Simulation summary

Compound & Symmetry & Case & Theory & Remark & Result \\
\hline
GaN & - & phosphorus at the nitrogen position next to a native nitrogen interstitial, charge 0, Cs symmetry, local vibrational mode: the 2nd highest of 4 & PBEsol at r²SCAN's lattice & - & harmonic vibrational frequency 774 1/cm \\
bare Mo(110) & - & band of the C-N stretch of NH bonded to C and two Mo (mixed with the bend of CH bonded to two C and two Mo; one mode per cell) at the reacting site after the step aniline → NHPh* + H* (aniline dissociates at a bond to H), 1.1 nm² cell & DFT-PBEsol & such values missed their lab check in r2SCAN+rVV10; the product may have lower forms & harmonic frequency 1182 1/cm \\
HfO$_2$ & #29 & carbon at the oxygen position next to magnesium at the hafnium position, charge +2, at a 3-fold site of O, C1 symmetry, local vibrational mode: the 2nd highest of 3, mainly a stretch of O-C & DFT-r2SCAN & its lab check passed, but had no case like this & harmonic vibrational frequency 1185 1/cm; harmonic wavenumber ν̃ with the defect's carbon-12 atom replaced by carbon-13 1155 1/cm; ω$_{harm}$ (¹⁶O→¹⁸O, one O at 1.32 Å from defect C) 1166 1/cm \\
amorphous InGaZnO$_4$ with a surface OH density of 6.9 nm⁻² & - & band of the Si-H stretch of SiH2 bonded to two O (the lower in wavenumber of 2 such; one mode per cell) at the reacting site after the step O-H* + O-SiH2(NEt2)* → (O)2SiH2* + HNEt2 (earlier: SiH2(NEt2)2 binds at O-H and loses NEt2 as HNEt2), 1.2 nm² cell & rev-vdW-DF2 & such values missed their lab check in r2SCAN+rVV10; one small patch, and a learned potential made the glass; the product may have lower forms & harmonic frequency 2043 1/cm \\